Calculated properties

1. tetragonal Hf₅Te₄(110) on InSe(0001) [P-6m2]: r2SCAN+rVV10 with HSE06 band edges (remark: this method failed a lab check: a barrier's change between two metals on one substrate) electron barrier -0.300 eV, hole barrier 1.40 eV
2. trigonal Sb₂Te(0001)/rhombohedral MoS₂(0001): r2SCAN+rVV10 (remark: this method failed a lab check: work of separation) work of separation 0.281 J/m²
3. P42/mnm ZnF2(110) on I41/amd ScVO4(101), fit 3: r2SCAN+rVV10 with HSE06 band edges valence offset (film less substrate) -2.07 eV, conduction offset (film less substrate) -0.0530 eV
4. BaF₂(110) (fluorite type) covered by Au(001): r2SCAN+rVV10 spacing 2.99 Å